Simulation summary

RPBE run on Cu3Si (P63/mmc) finished: DFT (RPBE) adsorption energy for O* = 0.23 eV, energy of adsorption of CO (GGA-RPBE) = -0.33 eV